compound & symmetry & case & experimental value & functional & remark & result \\
\hline
SnGeSe2 & C2/m & - & - & DFT (r2SCAN) & - & density 5.893 g/cc; average nearest-neighbor distance 2.876 angstrom \\
ordered SnS0.2SeTe0.8 & P3m1, No. 156 & - & - & r2SCAN+D3(BJ) & - & density 5.980 g/cc; average nearest-neighbor distance 2.785 angstrom; lattice constant a 3.918 angstrom; unit-cell parameter c 31.97 angstrom; average distance from the Sn site to its 6 nearest neighbors 2.798 angstrom \\
RuNb5Ge2 & P-4m2, No. 115 & - & - & DFT (r2SCAN) & - & density 9.044 g/cc; average nearest-neighbor distance 2.606 angstrom; lattice constant a 5.082 angstrom; unit-cell parameter c 5.054 angstrom; average distance from the Nb site to its 14 nearest neighbors 2.947 angstrom \\
Mo3TiS6Te2 & P3m1, No. 156 & - & - & r2SCAN+D3(BJ) & - & density 5.487 g/cc; average nearest-neighbor distance 2.466 angstrom; lattice constant a 3.296 angstrom; unit-cell parameter c 25.19 angstrom; average distance from the Ti site to its 6 nearest neighbors 2.424 angstrom \\
Pd5Pt2Fe2Mn & P4/mmm, No. 123 & - & - & DFT (r2SCAN) & - & density 12.45 g/cc; average nearest-neighbor distance 2.683 angstrom; lattice constant a 2.749 angstrom; unit-cell parameter c 19.22 angstrom; average distance from the Pd site to its 12 nearest neighbors 2.740 angstrom \\
Ga2Mn3NbC2 & P3m1, No. 156 & spins alternating (11-20) planes & - & DFT-PBEsol & - & density 7.528 g/cc; average nearest-neighbor distance 2.129 angstrom \\
PbCrF6 & R-3m & - & - & DFT (r2SCAN) & - & density 6.077 g/cc; average nearest-neighbor distance 1.937 angstrom; lattice constant a 7.156 angstrom; unit-cell parameter c 6.898 angstrom; average distance from the Cr site to its 6 nearest neighbors 1.832 angstrom \\
BaB6 (barium boride) & Pm-3m, No. 221 & - & density 4.36 g/cm³ (cubic, 289 K), a = 4.252 Å (cubic) & DFT (r2SCAN) & - & density 4.320 g/cc; average nearest-neighbor distance 1.954 angstrom; lattice constant a 4.268 angstrom; average distance from the Ba site to its 24 nearest neighbors 3.143 angstrom \\
Ni2Ir2Ru3 & R-3m, No. 166 & - & - & DFT (r2SCAN) & - & density 14.66 g/cc; average nearest-neighbor distance 2.591 angstrom; lattice constant a 2.662 angstrom; unit-cell parameter c 44.56 angstrom; average distance from the Ni site to its 12 nearest neighbors 2.622 angstrom \\
Nb2Mg4Se9 & P63/m, No. 176 & - & - & hybrid DFT (HSE06) & - & density 4.639 g/cc; average nearest-neighbor distance 2.492 angstrom; lattice constant a 6.672 angstrom; unit-cell parameter c 18.46 angstrom; mean distance between the Se site and its first-shell neighbors 2.660 angstrom \\
B1 cadmium monoxide & - & -1.5% uniaxial strain along [001] & unstrained CdO (halite, Fm-3m): density 8.27 g/cm³ (calculated from molar volume) & DFT (r2SCAN) & - & density 8.221 g/cc; average nearest-neighbor distance 2.318 angstrom; minimum distance from Cd to its nearest neighbors 2.318 angstrom; maximum distance from Cd to its first-shell neighbors 2.366 angstrom; average lateral strain 0.535 % \\
InAgCoMg & P-42m, No. 111 & - & - & DFT (r2SCAN) & - & density 7.515 g/cc; average nearest-neighbor distance 2.762 angstrom; lattice constant a 6.475 angstrom; unit-cell parameter c 6.449 angstrom; average distance from the Co site to its 12 nearest neighbors 2.927 angstrom \\
MoPtCo & Cmmm & - & - & DFT (r2SCAN) & - & density 14.25 g/cc; average nearest-neighbor distance 2.596 angstrom; lattice constant a 3.791 angstrom; b 11.35 angstrom; unit-cell parameter c 3.792 angstrom; average distance from the Co site to its 12 nearest neighbors 2.661 angstrom \\
Bi2Li4Ba & R-3m, No. 166 & - & - & hybrid DFT (HSE06) & - & density 5.345 g/cc; average nearest-neighbor distance 2.957 angstrom; lattice constant a 4.849 angstrom; unit-cell parameter c 26.68 angstrom; average distance from the Bi site to its 7 nearest neighbors 2.945 angstrom \\
Nb6FePd & Pm-3 & - & - & DFT (r2SCAN) & - & density 8.937 g/cc; average nearest-neighbor distance 2.599 angstrom; lattice constant a 5.114 angstrom; average distance from the Pd site to its 12 nearest neighbors 2.869 angstrom \\
Hf2LaNaO6 & R3, No. 146 & - & - & DFT-PBEsol & - & density 7.801 g/cc; average nearest-neighbor distance 2.118 angstrom; lattice constant a 5.689 angstrom; unit-cell parameter c 14.01 angstrom; average distance from the Hf site to its 6 nearest neighbors 2.069 angstrom \\
Hf5Ti3Ta6 & Pm & - & - & DFT (r2SCAN) & - & density 13.02 g/cc; average nearest-neighbor distance 2.862 angstrom; lattice constant a 7.560 angstrom; b 4.583 angstrom; unit-cell parameter c 8.444 angstrom; β (conventional cell) 112.4 ° \\
Ga2NiCo2RhFe2 & P-4m2, No. 115 & - & - & DFT-PBEsol & - & density 9.316 g/cc; average nearest-neighbor distance 2.470 angstrom; lattice constant a 4.033 angstrom; unit-cell parameter c 5.814 angstrom; average distance from the Rh site to its 12 nearest neighbors 2.629 angstrom \\
Li3Pt4Mn & Pmmm, No. 47 & - & - & DFT (r2SCAN) & - & density 12.86 g/cc; average nearest-neighbor distance 2.636 angstrom; lattice constant a 3.655 angstrom; b 3.915 angstrom; unit-cell parameter c 7.727 angstrom; average distance from the Li site to its 12 nearest neighbors 2.688 angstrom \\
HgSrBa2O4 & P2/m, No. 10 & - & - & DFT-PBEsol & - & density 6.928 g/cc; lattice constant a 6.228 angstrom; unit-cell parameter c 6.247 angstrom; β (conventional cell) 102.8 ° \\
SnGeO4 & I-4 & - & - & hybrid DFT (HSE06) & - & density 3.606 g/cc; average nearest-neighbor distance 1.772 angstrom; lattice constant a 5.451 angstrom; unit-cell parameter c 7.914 angstrom; average distance from the Sn site to its 4 nearest neighbors 1.933 angstrom \\
Ta2SrPb3O9 & P-3m1, No. 164 & - & - & hybrid DFT (HSE06) & - & density 8.548 g/cc; average nearest-neighbor distance 2.118 angstrom; lattice constant a 5.822 angstrom; unit-cell parameter c 8.041 angstrom \\
HfSc2Mg2 & I4/mmm, No. 139 & - & - & DFT (r2SCAN) & - & density 4.554 g/cc; average nearest-neighbor distance 3.134 angstrom; lattice constant a 3.233 angstrom; unit-cell parameter c 22.11 angstrom; average distance from the Hf site to its 12 nearest neighbors 3.184 angstrom \\
SrFeHgGa2 & P4/mmm & - & - & DFT (r2SCAN) & not the ground state; doubtful & density 7.432 g/cc; average nearest-neighbor distance 2.542 angstrom; lattice constant a 4.605 angstrom; unit-cell parameter c 5.093 angstrom; average distance from the Fe site to its 6 nearest neighbors 2.384 angstrom \\
V5C6 & Cmmm, No. 65 & - & - & DFT (r2SCAN) & - & density 5.775 g/cc; average nearest-neighbor distance 1.939 angstrom; lattice constant a 3.483 angstrom; b 19.50 angstrom; unit-cell parameter c 2.767 angstrom; mean distance between the C site and its first-shell neighbors 1.961 angstrom \\
BaHg4Sb2 & C2/m & - & - & DFT-PBEsol & - & density 10.14 g/cc; average nearest-neighbor distance 2.957 angstrom; lattice constant a 11.80 angstrom; b 5.568 angstrom; unit-cell parameter c 7.281 angstrom; β (conventional cell) 125.9 ° \\
K2RbP & Pm-3m, No. 221 & - & - & DFT (r2SCAN) & - & density 1.985 g/cc; average nearest-neighbor distance 3.419 angstrom; lattice constant a 8.668 angstrom \\
PtLi2Cl6 & Fm-3m, No. 225 & - & - & hybrid DFT (HSE06) & - & density 3.224 g/cc; average nearest-neighbor distance 2.541 angstrom; lattice constant a 9.541 angstrom; mean distance between the Cl site and its first-shell neighbors 2.302 angstrom \\
TlAuCl4 & C2/m, No. 12 & - & - & r2SCAN+rVV10 & - & density 5.270 g/cc; average nearest-neighbor distance 2.460 angstrom; lattice constant a 7.557 angstrom; b 12.09 angstrom; unit-cell parameter c 3.991 angstrom; β (conventional cell) 110.1 ° \\
Mo2TiSi2C5 & P3m1, No. 156 & - & - & DFT (r2SCAN) & - & density 4.987 g/cc; average nearest-neighbor distance 1.947 angstrom; lattice constant a 3.165 angstrom; unit-cell parameter c 13.67 angstrom; average distance from the Ti site to its 4 nearest neighbors 2.020 angstrom \\
NiPt3S8 & R-3m, No. 166 & - & - & r2SCAN+D3(BJ) & - & density 6.537 g/cc; average nearest-neighbor distance 2.318 angstrom; lattice constant a 6.953 angstrom; unit-cell parameter c 16.39 angstrom; average distance from the S site to its 3 nearest neighbors 2.352 angstrom \\
ZnPbMg2S4 & P3m1, No. 156 & - & - & hybrid DFT (HSE06) & - & density 3.803 g/cc; average nearest-neighbor distance 2.465 angstrom; lattice constant a 4.014 angstrom; unit-cell parameter c 14.06 angstrom; average distance from the Pb site to its 4 nearest neighbors 2.832 angstrom \\